Relaxed structures from a DFT study of Sn substituting for Ti at the (131) twin boundary in C54 TiSi2

They can include metastable forms and reference structures, such as a clean host or a free molecule. Learned potentials proposed many of the starting structures, and made any amorphous part.

A periodic cell (Si96SnTi47), relaxed in r2SCAN with the first 24 atoms held:
144
Lattice="6.2638 7.4844 0 -3.5063 7.4844 0 0 0 27.4326" pbc="T T T"
Ti 1.402 2.964 0.413
Si 0.336 5.353 0.404
Si -0.906 8.06 0.448
Si 3.979 8.061 0.448
Ti 2.78 10.448 0.413
Si 1.715 12.837 0.404
Si 0.205 0.773 0.925
Si 1.583 8.257 0.925
Ti -2.142 5.871 0.962
Ti 2.743 5.87 0.962
Si -1.057 3.393 1.124
Si 0.322 10.877 1.124
Si 1.327 4.375 25.55
Ti 0.109 6.912 25.626
Ti 4.994 6.912 25.626
Si 2.706 11.86 25.55
Si -0.995 9.371 25.68
Si 3.89 9.371 25.68
Si -2.344 6.435 25.895
Si 2.541 6.435 25.895
Si 0.037 1.687 26.008
Si 1.417 9.171 26.008
Ti -1.098 4.062 26.09
Ti 0.281 11.545 26.09
Ti 0.249 6.963 2.615
Ti 5.133 6.961 2.611
Si 1.451 4.49 2.722
Si -0.925 9.422 2.656
Si 3.959 9.42 2.656
Si 2.828 11.974 2.718
Ti 0.147 2.364 3.215
Si -0.999 4.821 3.215
Si 3.886 4.822 3.223
Ti 1.526 9.848 3.218
Si -2.201 7.354 3.277
Si 2.686 7.357 3.283
Si 1.425 5.974 4.944
Si 2.799 13.452 4.935
Ti 2.6 3.498 4.97
Si 0.271 8.497 4.986
Si 5.152 8.499 4.981
Ti 3.975 10.977 4.958
Si 0.155 3.879 5.532
Ti -1.023 6.362 5.501
Ti 3.865 6.365 5.519
Si -2.174 8.833 5.469
Si 2.706 8.836 5.489
Si 1.538 11.364 5.549
Si -1.12 2.472 7.173
Si -2.288 5.003 7.243
Ti -3.448 7.482 7.212
Ti 1.44 7.49 7.241
Si 0.27 9.961 7.189
Si 2.603 5.014 7.267
Si 0.151 5.354 7.74
Ti 1.327 2.872 7.77
Si -1.012 7.877 7.806
Si 3.887 7.882 7.832
Ti 2.704 10.353 7.81
Si 1.539 12.842 7.778
Si -2.291 6.449 9.433
Si 0.036 1.512 9.478
Ti -1.123 3.991 9.468
Si 2.625 6.496 9.491
Ti 0.27 11.479 9.499
Si 1.429 9.006 9.553
Si 1.332 4.382 10.011
Si 3.861 9.345 10.046
Si -1.022 9.363 9.994
Ti 0.148 6.85 10.075
Ti 5.062 6.872 10.149
Si 2.71 11.865 10.106
Si 0.05 3.084 11.664
Ti -2.238 7.956 11.68
Si -1.144 5.519 11.843
Si 1.422 10.497 11.788
Si 3.773 5.541 11.91
Ti 2.642 7.989 11.879
Si 1.333 5.725 12.128
Si 0.16 8.441 12.213
Si 5.145 8.516 12.281
Si 2.726 13.249 12.321
Ti 2.481 3.361 12.417
Ti 3.864 10.858 12.37
Si 0.796 1.952 13.808
Si -1.325 6.954 13.974
Ti -0.025 4.564 14.058
Si 3.672 6.905 14.128
Si 2.481 9.543 14.1
Ti 1.333 11.961 14.126
Si 1.213 7.011 14.244
Si 2.386 4.72 14.69
Si 2.515 14.141 14.734
Ti 4.846 9.078 14.81
Si 3.819 11.542 14.847
Sn -0.201 9.424 14.881
Si -1.196 5.624 16.257
Ti -2.385 8.033 16.348
Si -0.072 3.057 16.391
Ti 2.487 8.041 16.359
Si 3.691 5.525 16.528
Si 1.37 10.545 16.675
Ti 1.213 5.162 16.987
Si 3.778 10.181 16.97
Ti 2.645 12.648 16.966
Si 4.95 7.622 17.061
Si 2.212 2.742 17.212
Si 0.069 7.528 17.171
Si -0.04 1.536 18.704
Ti -1.212 4.009 18.719
Si -2.384 6.479 18.745
Si 1.333 9.023 18.708
Si 2.493 6.486 18.778
Ti 0.156 11.492 18.773
Si 0.051 6.144 19.261
Si 4.947 6.157 19.251
Ti -1.104 8.611 19.289
Ti 3.784 8.626 19.27
Si 2.619 11.11 19.319
Si 1.203 3.628 19.384
Si 2.506 5.023 20.977
Ti 1.329 7.476 21.019
Ti 6.215 7.482 21.003
Si 5.049 9.952 21.039
Si 3.887 12.502 20.96
Si 0.163 9.947 21.053
Si 1.231 2.121 21.549
Si 2.611 9.607 21.533
Ti 0.062 4.61 21.577
Si -1.113 7.091 21.604
Si 3.777 7.097 21.604
Ti 1.446 12.092 21.564
Ti 2.503 3.471 23.263
Si 1.347 5.954 23.307
Si 0.154 8.471 23.272
Si 5.041 8.477 23.261
Ti 3.883 10.956 23.255
Si 2.73 13.44 23.29
Si -1.085 5.596 23.786
Si 3.803 5.598 23.78
Si 1.437 10.565 23.843
Si 0.057 3.079 23.85
Ti -2.284 8.092 23.878
Ti 2.603 8.092 23.872

A periodic cell (Si96SnTi47), relaxed in r2SCAN with the first 24 atoms held:
144
Lattice="6.2638 7.4844 0 -3.5063 7.4844 0 0 0 27.4326" pbc="T T T"
Ti 1.402 2.964 0.413
Si 0.336 5.353 0.404
Si -0.906 8.06 0.448
Si 3.979 8.061 0.448
Ti 2.78 10.448 0.413
Si 1.715 12.837 0.404
Si 0.205 0.773 0.925
Si 1.583 8.257 0.925
Ti -2.142 5.871 0.962
Ti 2.743 5.87 0.962
Si -1.057 3.393 1.124
Si 0.322 10.877 1.124
Si 1.327 4.375 25.55
Ti 0.109 6.912 25.626
Ti 4.994 6.912 25.626
Si 2.706 11.86 25.55
Si -0.995 9.371 25.68
Si 3.89 9.371 25.68
Si -2.344 6.435 25.895
Si 2.541 6.435 25.895
Si 0.037 1.687 26.008
Si 1.417 9.171 26.008
Ti -1.098 4.062 26.09
Ti 0.281 11.545 26.09
Ti 0.256 6.979 2.621
Ti 5.139 6.973 2.611
Si 3.966 9.429 2.65
Si 1.457 4.508 2.729
Si -0.917 9.437 2.661
Si 2.833 11.985 2.715
Ti 0.154 2.384 3.215
Si -0.991 4.839 3.205
Si 3.894 4.837 3.215
Ti 1.535 9.865 3.218
Si -2.192 7.374 3.27
Si 2.696 7.374 3.279
Si 1.443 6.014 4.948
Si 2.818 13.485 4.923
Ti 2.618 3.532 4.978
Si 0.288 8.532 4.993
Si 5.171 8.524 4.974
Ti 3.995 11.007 4.957
Si 0.177 3.923 5.526
Ti -1.003 6.399 5.5
Ti 3.887 6.396 5.513
Si -2.158 8.87 5.464
Si 2.725 8.862 5.473
Si 1.559 11.403 5.533
Si -1.1 2.52 7.141
Si -2.259 5.035 7.224
Ti -3.423 7.513 7.193
Ti 1.462 7.544 7.247
Si 0.298 10.016 7.188
Si 2.63 5.08 7.281
Ti 1.349 2.936 7.785
Si 0.186 5.415 7.752
Si -0.991 7.94 7.826
Si 3.908 7.916 7.817
Ti 2.73 10.397 7.79
Si 1.561 12.882 7.756
Si -0.068 1.604 9.319
Si -2.267 6.423 9.291
Ti -1.093 4.07 9.478
Si 2.638 6.542 9.492
Si 1.483 9.057 9.545
Ti 0.307 11.571 9.511
Si -0.914 9.464 9.852
Si 1.363 4.461 10.087
Si 3.886 9.453 10.059
Si 2.741 11.937 10.11
Ti 0.177 6.939 10.162
Ti 5.087 6.929 10.197
Sn -2.176 8.036 11.645
Si 0.016 3.259 11.749
Si 1.431 10.621 11.737
Ti 2.747 8.033 11.773
Si -1.066 5.514 11.976
Si 3.743 5.552 11.977
Si 5.128 8.624 12.329
Ti 2.463 3.355 12.414
Si 1.361 5.837 12.366
Ti 3.855 10.897 12.393
Si 2.659 13.17 12.365
Si 0.452 8.589 12.508
Ti -0.044 4.501 14.14
Si 2.315 9.46 14.069
Ti 1.302 11.935 14.148
Si 0.964 2.032 14.162
Si 3.559 6.893 14.17
Si -1.259 6.868 14.258
Si 2.469 14.152 14.689
Si 1.144 6.635 14.797
Ti 4.814 9.049 14.77
Si 2.393 4.038 14.898
Ti -0.06 9.071 14.875
Si 3.761 11.484 14.876
Si -1.232 5.493 16.39
Si 3.634 5.508 16.417
Ti -2.424 7.96 16.37
Ti 2.46 7.973 16.412
Si -0.104 2.959 16.473
Si 1.279 10.447 16.509
Ti 1.196 5.077 17.024
Si -1.182 10.117 17.007
Si 3.725 10.111 16.987
Ti 2.577 12.58 16.965
Si 0.03 7.545 17.101
Si 4.911 7.57 17.057
Si -0.066 1.477 18.708
Ti -1.243 3.948 18.734
Si -2.42 6.43 18.745
Si 1.307 8.966 18.724
Ti 0.129 11.437 18.747
Si 2.464 6.435 18.771
Si 1.195 3.563 19.334
Si 0.026 6.092 19.276
Si 4.918 6.096 19.252
Ti -1.132 8.567 19.301
Ti 3.757 8.573 19.29
Si 2.578 11.06 19.314
Si 2.481 4.976 20.962
Ti 1.308 7.447 21.014
Ti 6.193 7.446 21.001
Si 0.146 9.919 21.04
Si 5.029 9.918 21.038
Si 3.864 12.46 20.954
Si 1.215 2.091 21.545
Si 2.594 9.578 21.54
Ti 0.043 4.574 21.578
Si -1.134 7.053 21.609
Si 3.754 7.056 21.603
Ti 1.423 12.062 21.571
Ti 2.494 3.45 23.263
Si 1.342 5.937 23.295
Si 0.145 8.453 23.266
Si 5.031 8.454 23.262
Ti 3.872 10.937 23.256
Si 2.719 13.423 23.29
Si 0.047 3.065 23.849
Si -1.09 5.583 23.786
Si 3.796 5.582 23.784
Si 1.428 10.55 23.847
Ti -2.291 8.079 23.879
Ti 2.595 8.079 23.878

A periodic cell (Si96SnTi47), relaxed in r2SCAN with the first 24 atoms held:
144
Lattice="6.2638 7.4844 0 -3.5063 7.4844 0 0 0 27.4326" pbc="T T T"
Ti 1.402 2.964 0.413
Si 0.336 5.353 0.404
Si -0.906 8.06 0.448
Si 3.979 8.061 0.448
Ti 2.78 10.448 0.413
Si 1.715 12.837 0.404
Si 0.205 0.773 0.925
Si 1.583 8.257 0.925
Ti -2.142 5.871 0.962
Ti 2.743 5.87 0.962
Si -1.057 3.393 1.124
Si 0.322 10.877 1.124
Si 1.327 4.375 25.55
Ti 0.109 6.912 25.626
Ti 4.994 6.912 25.626
Si 2.706 11.86 25.55
Si -0.995 9.371 25.68
Si 3.89 9.371 25.68
Si -2.344 6.435 25.895
Si 2.541 6.435 25.895
Si 0.037 1.687 26.008
Si 1.417 9.171 26.008
Ti -1.098 4.062 26.09
Ti 0.281 11.545 26.09
Ti 0.272 6.982 2.623
Ti 5.157 6.982 2.621
Si 1.47 4.511 2.729
Si -0.905 9.438 2.664
Si 3.981 9.44 2.665
Si 2.85 11.994 2.73
Ti 0.172 2.388 3.214
Si -0.973 4.845 3.212
Si 3.912 4.845 3.208
Ti 1.549 9.873 3.211
Si -2.174 7.38 3.274
Si 2.711 7.38 3.274
Si 1.472 6.013 4.942
Si 2.852 13.503 4.949
Ti 2.646 3.541 4.971
Si 0.318 8.538 4.985
Si 5.203 8.541 4.994
Ti 4.026 11.027 4.978
Si 0.209 3.933 5.541
Ti -0.969 6.413 5.509
Ti 3.914 6.412 5.504
Si -2.123 8.885 5.479
Si 2.759 8.883 5.469
Si 1.585 11.414 5.532
Si -1.034 2.54 7.188
Ti -3.37 7.55 7.233
Ti 1.512 7.548 7.223
Si 0.34 10.022 7.185
Si -2.21 5.087 7.278
Si 2.673 5.081 7.262
Si 1.609 12.911 7.745
Ti 1.407 2.944 7.79
Si 0.233 5.428 7.761
Si -0.927 7.947 7.813
Si 3.956 7.939 7.812
Ti 2.787 10.422 7.768
Si 0.149 1.601 9.513
Ti -1.031 4.097 9.491
Si 2.692 6.549 9.465
Si -2.177 6.582 9.488
Si 1.521 9.073 9.487
Ti 0.353 11.565 9.476
Si -0.917 9.456 10.024
Si 3.975 9.458 9.986
Si 1.42 4.477 10.089
Ti 5.137 6.959 10.138
Si 2.8 11.989 10.063
Ti 0.258 6.962 10.166
Si 1.534 10.511 11.539
Si 0.125 3.192 11.742
Si 3.771 5.63 11.791
Ti -2.064 8.121 11.789
Ti 2.812 8.088 11.752
Si -1.067 5.635 11.92
Si 5.264 8.636 12.213
Si 2.824 13.404 12.244
Ti 3.916 10.938 12.347
Ti 2.566 3.439 12.391
Si 1.401 5.852 12.357
Si 0.39 8.581 12.364
Si 0.896 1.996 14.008
Si 2.272 9.187 13.994
Ti -0.088 4.5 14.089
Si -1.313 6.918 14.123
Si 3.414 7.026 14.095
Sn 1.222 11.782 14.214
Si 2.475 14.338 14.476
Ti 4.753 9.078 14.734
Si 1.037 6.655 14.785
Ti -0.142 9.077 14.816
Si 3.837 11.459 14.896
Si 2.164 3.918 14.979
Ti -2.485 7.955 16.34
Si -0.165 2.955 16.44
Si -1.292 5.525 16.354
Ti 2.413 7.948 16.41
Si 3.539 5.537 16.598
Si 1.206 10.293 16.694
Si 3.655 10.106 16.942
Ti 2.502 12.536 16.92
Ti 1.137 5.085 17
Si 4.872 7.572 17.008
Si -1.232 10.09 17.032
Si -0.041 7.568 17.08
Si -0.114 1.468 18.691
Ti -1.294 3.935 18.693
Si -2.477 6.404 18.714
Si 2.411 6.407 18.799
Si 1.264 8.921 18.767
Ti 0.086 11.404 18.763
Si 4.875 6.077 19.243
Si 1.142 3.547 19.337
Si -0.026 6.075 19.269
Ti -1.19 8.536 19.305
Ti 3.723 8.55 19.287
Si 2.543 11.037 19.31
Si 3.835 12.452 20.936
Si 2.446 4.961 20.964
Ti 1.272 7.424 21.016
Ti 6.16 7.437 20.978
Si 0.107 9.897 21.048
Si 4.993 9.912 21.021
Si 1.18 2.082 21.548
Si 2.563 9.56 21.544
Ti 0.011 4.566 21.575
Si -1.17 7.041 21.615
Si 3.729 7.042 21.608
Ti 1.394 12.047 21.56
Ti 3.856 10.93 23.25
Ti 2.476 3.442 23.261
Si 1.322 5.924 23.3
Si 0.129 8.443 23.269
Si 5.016 8.448 23.256
Si 2.7 13.415 23.279
Si -1.106 5.579 23.787
Si 3.782 5.576 23.782
Si 1.413 10.546 23.847
Si 0.031 3.06 23.85
Ti -2.307 8.073 23.88
Ti 2.582 8.073 23.876

A periodic cell (Si96SnTi47), relaxed in r2SCAN with the first 24 atoms held:
144
Lattice="6.2638 7.4844 0 -3.5063 7.4844 0 0 0 27.4326" pbc="T T T"
Ti 1.402 2.964 0.413
Si 0.336 5.353 0.404
Si -0.906 8.06 0.448
Si 3.979 8.061 0.448
Ti 2.78 10.448 0.413
Si 1.715 12.837 0.404
Si 0.205 0.773 0.925
Si 1.583 8.257 0.925
Ti -2.142 5.871 0.962
Ti 2.743 5.87 0.962
Si -1.057 3.393 1.124
Si 0.322 10.877 1.124
Si 1.327 4.375 25.55
Ti 0.109 6.912 25.626
Ti 4.994 6.912 25.626
Si 2.706 11.86 25.55
Si -0.995 9.371 25.68
Si 3.89 9.371 25.68
Si -2.344 6.435 25.895
Si 2.541 6.435 25.895
Si 0.037 1.687 26.008
Si 1.417 9.171 26.008
Ti -1.098 4.062 26.09
Ti 0.281 11.545 26.09
Ti 0.283 6.974 2.623
Ti 5.167 6.976 2.624
Si 1.483 4.5 2.73
Si -0.894 9.432 2.664
Si 3.99 9.434 2.666
Si 2.859 11.989 2.731
Ti 0.181 2.379 3.211
Si -0.961 4.835 3.203
Si 3.924 4.842 3.212
Ti 1.56 9.867 3.213
Si -2.162 7.368 3.269
Si 2.723 7.373 3.274
Si 1.498 5.997 4.936
Si 2.869 13.491 4.948
Ti 2.673 3.525 4.978
Si 0.34 8.52 4.981
Si 5.224 8.53 4.995
Ti 4.05 11.018 4.978
Si 0.232 3.912 5.529
Ti -0.949 6.392 5.496
Ti 3.936 6.404 5.52
Si -2.104 8.868 5.471
Si 2.782 8.882 5.476
Si 1.614 11.407 5.54
Si -1.008 2.529 7.198
Ti -3.349 7.532 7.231
Ti 1.556 7.52 7.211
Si 0.386 10 7.181
Si -2.186 5.069 7.271
Si 2.706 5.053 7.266
Si 0.257 5.403 7.722
Ti 1.444 2.911 7.777
Si -0.893 7.893 7.761
Si 3.987 7.937 7.816
Ti 2.818 10.417 7.806
Si 1.641 12.896 7.787
Ti -0.971 4.093 9.511
Si -2.161 6.577 9.479
Si 2.752 6.568 9.476
Si 1.577 9.024 9.5
Ti 0.4 11.508 9.508
Si 0.19 1.616 9.557
Si -0.854 9.282 9.822
Si 1.442 4.541 9.903
Si 4.036 9.455 10.026
Ti 0.285 6.917 10.138
Si 2.856 12.017 10.128
Ti 5.18 6.962 10.171
Si 1.749 10.431 11.571
Si 0.097 3.163 11.723
Ti -2.006 8.136 11.806
Ti 2.875 8.075 11.767
Si -1.059 5.631 11.938
Si 3.905 5.752 11.983
Sn 2.72 3.321 12.213
Si 1.39 5.95 12.407
Si 0.514 8.268 12.441
Si 5.345 8.581 12.374
Ti 3.953 10.939 12.412
Si 2.826 13.373 12.363
Si 2.22 9.472 13.978
Si 0.786 1.945 14.145
Ti 1.241 11.963 14.099
Ti -0.166 4.504 14.152
Si -1.442 6.906 14.178
Si 3.436 6.88 14.176
Ti -0.22 9.127 14.69
Si 0.964 6.685 14.781
Ti 4.664 9.046 14.785
Si 2.357 14.158 14.764
Si 2.221 4.024 14.931
Si 3.665 11.509 14.881
Si -1.35 5.502 16.396
Si 3.526 5.506 16.393
Ti -2.539 7.943 16.426
Ti 2.354 7.965 16.392
Si -0.224 2.948 16.475
Si 1.162 10.428 16.46
Ti 1.083 5.093 17.009
Si -1.276 10.093 16.993
Si 3.605 10.112 16.982
Ti 2.461 12.569 16.976
Si -0.079 7.575 17.064
Si 4.798 7.566 17.069
Si -0.156 1.479 18.703
Ti -1.326 3.948 18.725
Si 2.39 6.427 18.749
Si 1.229 8.971 18.693
Ti 0.053 11.432 18.72
Si -2.509 6.422 18.75
Si -0.05 6.1 19.25
Si 1.119 3.564 19.319
Si 4.835 6.095 19.264
Ti -1.215 8.569 19.284
Ti 3.671 8.568 19.292
Si 2.496 11.054 19.316
Si 2.426 4.976 20.944
Ti 1.255 7.449 20.994
Ti 6.138 7.444 21.001
Si 0.087 9.917 21.023
Si 4.975 9.916 21.03
Si 3.806 12.461 20.95
Si 1.161 2.093 21.542
Si 2.541 9.581 21.541
Ti -0.01 4.576 21.569
Si -1.184 7.056 21.603
Si 3.701 7.053 21.607
Ti 1.369 12.06 21.572
Ti 2.466 3.452 23.252
Si 1.311 5.936 23.284
Si 0.118 8.456 23.255
Si 5.002 8.455 23.257
Ti 3.846 10.935 23.254
Si 2.689 13.417 23.288
Si 0.024 3.066 23.85
Si -1.114 5.585 23.785
Si 3.77 5.586 23.784
Si 1.402 10.551 23.849
Ti -2.315 8.078 23.879
Ti 2.568 8.079 23.878

A periodic cell (Si96SnTi47), relaxed in r2SCAN with the first 24 atoms held:
144
Lattice="6.2638 7.4844 0 -3.5063 7.4844 0 0 0 27.4326" pbc="T T T"
Ti 1.402 2.964 0.413
Si 0.336 5.353 0.404
Si -0.906 8.06 0.448
Si 3.979 8.061 0.448
Ti 2.78 10.448 0.413
Si 1.715 12.837 0.404
Si 0.205 0.773 0.925
Si 1.583 8.257 0.925
Ti -2.142 5.871 0.962
Ti 2.743 5.87 0.962
Si -1.057 3.393 1.124
Si 0.322 10.877 1.124
Si 1.327 4.375 25.55
Ti 0.109 6.912 25.626
Ti 4.994 6.912 25.626
Si 2.706 11.86 25.55
Si -0.995 9.371 25.68
Si 3.89 9.371 25.68
Si -2.344 6.435 25.895
Si 2.541 6.435 25.895
Si 0.037 1.687 26.008
Si 1.417 9.171 26.008
Ti -1.098 4.062 26.09
Ti 0.281 11.545 26.09
Ti 0.243 6.969 2.614
Ti 5.129 6.969 2.614
Si 1.446 4.497 2.722
Si -0.929 9.428 2.658
Si 3.957 9.428 2.658
Si 2.825 11.981 2.721
Ti 0.144 2.372 3.22
Si -1.004 4.828 3.221
Si 3.882 4.827 3.218
Ti 1.522 9.855 3.218
Si -2.204 7.365 3.282
Si 2.681 7.363 3.279
Si 1.415 5.986 4.945
Si 2.795 13.472 4.946
Ti 2.59 3.511 4.967
Si 0.261 8.515 4.988
Si 5.147 8.513 4.991
Ti 3.97 10.995 4.972
Si 0.15 3.897 5.548
Ti -1.028 6.379 5.514
Ti 3.857 6.376 5.508
Si 2.7 8.846 5.478
Si -2.186 8.85 5.486
Si 1.527 11.38 5.542
Si -1.123 2.492 7.185
Ti -3.457 7.505 7.238
Ti 1.424 7.508 7.233
Si 0.248 9.976 7.183
Si -2.295 5.033 7.265
Si 2.587 5.034 7.261
Ti 1.313 2.893 7.806
Si 0.142 5.379 7.768
Si -1.017 7.902 7.837
Si 3.866 7.893 7.82
Ti 2.692 10.372 7.78
Si 1.518 12.858 7.755
Si 0.029 1.537 9.52
Ti -1.128 4.027 9.495
Si -2.286 6.51 9.492
Si 2.591 6.501 9.481
Si 1.406 9.025 9.508
Ti 0.241 11.507 9.479
Si -1.043 9.374 10.042
Si 3.841 9.387 10.003
Si 2.688 11.877 10.041
Si 1.318 4.416 10.082
Ti 0.154 6.895 10.12
Ti 5.024 6.885 10.101
Si 0.047 3.11 11.784
Ti 2.646 8.044 11.8
Si 1.421 10.582 11.75
Si -1.129 5.58 11.897
Si 3.727 5.594 11.887
Ti -2.248 8.03 11.891
Si 5.072 8.547 12.148
Si 0.227 8.55 12.231
Si 2.682 13.224 12.152
Ti 2.483 3.436 12.319
Si 1.334 5.819 12.263
Ti 3.837 10.897 12.352
Si 0.98 2.165 13.969
Si -1.225 6.859 14.024
Si 2.343 9.564 14.048
Ti -0.055 4.524 14.094
Si 3.603 6.919 14.101
Ti 1.319 12.005 14.073
Si 2.546 14.266 14.328
Si 1.132 6.7 14.667
Ti 4.863 9.095 14.709
Si 2.381 4.043 14.808
Ti -0.079 9.073 14.753
Si 3.753 11.577 14.8
Si 3.674 5.543 16.295
Ti 2.5 8.024 16.305
Si -0.174 3.116 16.433
Si -1.177 5.412 16.373
Si 1.329 10.498 16.431
Sn -2.424 7.989 16.463
Ti 1.233 5.117 16.96
Si 3.732 10.161 16.974
Si -1.055 10.291 16.951
Ti 2.615 12.648 16.958
Si 0.198 7.535 17.113
Si 4.79 7.554 17.143
Ti -1.214 3.979 18.732
Si 2.503 6.47 18.733
Si 1.355 9.037 18.679
Ti 0.185 11.498 18.716
Si -0.068 1.59 18.903
Si -2.381 6.342 18.929
Si 0.061 6.124 19.239
Si 4.95 6.152 19.248
Ti -1.098 8.586 19.241
Si 1.248 3.633 19.307
Ti 3.791 8.612 19.277
Si 2.607 11.097 19.321
Si 2.511 5.012 20.955
Ti 1.332 7.472 20.978
Ti 6.222 7.453 21.023
Si 0.159 9.937 21.011
Si 3.892 12.459 20.999
Si 5.044 9.937 21.076
Si 1.237 2.106 21.534
Si 2.608 9.596 21.537
Ti 0.081 4.589 21.579
Si -1.096 7.071 21.599
Si 3.774 7.079 21.605
Ti 1.441 12.076 21.567
Ti 2.506 3.467 23.242
Si 1.351 5.957 23.289
Si 0.163 8.468 23.256
Si 5.043 8.458 23.274
Ti 3.884 10.941 23.266
Si 2.727 13.428 23.302
Si -1.078 5.587 23.785
Si 3.805 5.591 23.782
Si 1.435 10.557 23.847
Si 0.065 3.07 23.851
Ti -2.276 8.084 23.87
Ti 2.606 8.089 23.873

A periodic cell (Si96SnTi47), relaxed in r2SCAN with the first 24 atoms held:
144
Lattice="6.2638 7.4844 0 -3.5063 7.4844 0 0 0 27.4326" pbc="T T T"
Ti 1.402 2.964 0.413
Si 0.336 5.353 0.404
Si -0.906 8.06 0.448
Si 3.979 8.061 0.448
Ti 2.78 10.448 0.413
Si 1.715 12.837 0.404
Si 0.205 0.773 0.925
Si 1.583 8.257 0.925
Ti -2.142 5.871 0.962
Ti 2.743 5.87 0.962
Si -1.057 3.393 1.124
Si 0.322 10.877 1.124
Si 1.327 4.375 25.55
Ti 0.109 6.912 25.626
Ti 4.994 6.912 25.626
Si 2.706 11.86 25.55
Si -0.995 9.371 25.68
Si 3.89 9.371 25.68
Si -2.344 6.435 25.895
Si 2.541 6.435 25.895
Si 0.037 1.687 26.008
Si 1.417 9.171 26.008
Ti -1.098 4.062 26.09
Ti 0.281 11.545 26.09
Ti 0.267 6.977 2.618
Ti 5.155 6.974 2.622
Si 1.465 4.505 2.724
Si -0.912 9.433 2.654
Si 3.981 9.43 2.651
Si 2.845 11.984 2.719
Ti 0.165 2.385 3.223
Si -0.98 4.845 3.208
Si 3.905 4.834 3.201
Ti 1.544 9.859 3.2
Si -2.174 7.378 3.277
Si 2.705 7.37 3.26
Si 1.46 6.003 4.93
Si 2.856 13.485 4.937
Ti 2.631 3.519 4.962
Si 0.299 8.528 4.978
Si 5.192 8.526 4.986
Ti 4.028 11.007 4.956
Si 2.739 8.87 5.43
Si 0.2 3.928 5.531
Ti -0.978 6.404 5.529
Ti 3.911 6.386 5.48
Si -2.143 8.866 5.491
Si 1.581 11.379 5.482
Si -1.034 2.553 7.193
Si 2.654 5.086 7.248
Ti 1.493 7.542 7.212
Si 0.328 10.023 7.171
Si -2.232 5.066 7.277
Ti -3.395 7.518 7.251
Si 3.905 8.001 7.61
Si 1.587 12.774 7.559
Ti 1.41 2.951 7.793
Si 0.211 5.414 7.779
Si -0.941 7.97 7.836
Ti 2.769 10.405 7.795
Si -2.099 6.481 9.405
Si 2.491 6.475 9.357
Ti -1.075 4.053 9.504
Si 1.498 9.043 9.508
Ti 0.322 11.583 9.476
Si 0.2 1.718 9.564
Sn 5.069 6.871 10.041
Si -0.904 9.447 10.043
Si 3.876 9.509 10.076
Si 2.788 11.78 10.135
Si 1.381 4.437 10.161
Ti 0.209 6.946 10.21
Si 0.06 3.078 11.768
Ti 2.82 8.017 11.786
Ti -2.102 8.067 11.8
Si 1.432 10.655 11.808
Si -1.089 5.546 11.923
Si 3.716 5.582 12.162
Si 0.381 8.556 12.33
Ti 2.469 3.397 12.408
Si 1.336 5.804 12.37
Ti 3.872 10.881 12.416
Si 5.285 8.549 12.495
Si 2.896 13.361 12.636
Si 2.28 9.445 14.035
Si 0.891 1.977 14.077
Ti -0.091 4.48 14.154
Si -1.403 6.916 14.2
Si 3.523 6.924 14.215
Ti 1.314 11.968 14.162
Si 1.041 6.674 14.742
Ti -0.126 9.063 14.782
Si 2.352 4.011 14.892
Ti 4.755 9.065 14.858
Si 3.731 11.481 14.918
Si 2.396 14.143 14.905
Si -1.291 5.517 16.392
Si 3.609 5.494 16.415
Ti -2.463 7.979 16.437
Ti 2.414 7.964 16.404
Si -0.138 2.965 16.498
Si 1.233 10.427 16.493
Ti 1.153 5.095 16.982
Si -1.202 10.121 16.995
Si 3.677 10.105 17.019
Ti 2.533 12.556 17.027
Si -0.016 7.571 17.074
Si 4.864 7.566 17.125
Si -0.103 1.487 18.735
Ti -1.279 3.956 18.748
Si 1.277 8.966 18.719
Ti 0.103 11.435 18.74
Si -2.451 6.432 18.772
Si 2.432 6.428 18.763
Si 1.166 3.577 19.322
Si -0.002 6.1 19.264
Si 4.88 6.093 19.282
Ti -1.163 8.572 19.3
Ti 3.719 8.569 19.311
Si 2.543 11.054 19.335
Si 2.461 4.977 20.958
Ti 1.287 7.445 21.01
Ti 6.172 7.449 21.016
Si 0.123 9.918 21.039
Si 5.007 9.92 21.047
Si 3.838 12.46 20.965
Si 1.193 2.096 21.548
Ti 0.023 4.579 21.576
Si -1.152 7.056 21.61
Si 3.732 7.053 21.617
Si 2.571 9.576 21.554
Ti 1.401 12.059 21.584
Ti 2.483 3.453 23.261
Si 1.328 5.937 23.294
Si 0.134 8.455 23.264
Si 5.019 8.456 23.267
Ti 3.861 10.936 23.265
Si 2.708 13.422 23.296
Si -1.099 5.585 23.786
Si 3.785 5.583 23.789
Si 0.038 3.067 23.851
Ti -2.301 8.08 23.882
Ti 2.584 8.079 23.883
Si 1.416 10.549 23.852
